At the DFT (PBEsol) level, N_O in a sheet of CdPb2O2I2 (1 out of 10) shows an electron affinity of 5.32 eV.
According to SOGGA, ZnBeGe2As4 (I-4) (remark: doubtful: it includes the strain energy of another functional's geometry) has a formation energy of -0.10 eV per atom.
At the r2SCAN+SOC level, Mo3Ta13 (Amm2) shows a density of states within about 0.4 eV of the Fermi level of 1.100 states/eV per atom.
At the SG4 level, the (100) surface of Ca3Ir4Sn4 (I-43m) (8.0 Å film) shows a work function of 4.20 eV.
According to optB88-vdW, Zn_W (8-fold site) in W2As3 (C2/m) (1 out of 12) has a density of states within about 0.4 eV of the Fermi level of 0.414 states/eV per atom.
According to r2SCAN meta-GGA, Ag_Zn in ZnCuY2As2O2 (P-4m2) (1 out of 4) (remark: doubtful) has a substitution energy of 1.13 eV.
At the r2SCAN meta-GGA level, a (100)-oriented surface of ordered Mg0.5Cd0.5S (P-4m2) (6.1 Å thick) shows an electron affinity of 3.49 eV.
According to DFT-LDA, a (10-10)-oriented surface of α-NiS (11.8 Å thick) has a work function of 5.39 eV.
At the DFT (PBEsol) level, ordered Hf0.5Ti0.5S2 (P2_1) shows a shear modulus (Hill average) of 41.48 GPa, a Young's modulus (Hill average) of 104.7 GPa, a Poisson's ratio (Hill average) of 0.262, a longitudinal speed of sound in a polycrystal of 4.892 km/s and a transverse speed of sound in a polycrystal of 2.776 km/s.
At the MS-B86bl level, UWC2 (Pnma) shows a density of states within about 0.4 eV of the Fermi level of 0.938 states/eV per atom.
According to mBEEF, the (100) surface of BeZn4S5 (I-4m2) (3.7 Å film) has an electron affinity of 2.92 eV.
At the PET-OMat-S (machine-learned potential) level, Cl substituting for Br (next to 1 Bi) in Cs3Bi2Br9 (P-3m1) (1 in 18) shows a substitution energy of -0.51 eV.